Si$_3$GeSn$_2$ (space group I$\bar{4}$m2); GFN1-xTB (tight binding); Voigt–Reuss–Hill shear modulus: 27.39 GPa; polycrystalline Young's modulus (Hill): 72.76 GPa; elastic constant C$_{11}$: 112.0 GPa; elastic constant C$_{12}$: 42.17 GPa; elastic constant C$_{13}$: 57.90 GPa; elastic constant C$_{33}$: 95.79 GPa
ordered MgS$_{0.4}$Se$_{0.6}$ (space group Imm2); PET-MAD-S 1.6 (machine-learned potential); Voigt–Reuss–Hill shear modulus: 18.75 GPa; polycrystalline Young's modulus (Hill): 50.10 GPa; Poisson's ratio (Hill): 0.336; polycrystalline P-wave velocity: 5.188 km s⁻¹; transverse wave speed c$_T$ in a polycrystalline solid: 2.576 km s⁻¹; elastic Debye temperature θ$_D$: 295.0 K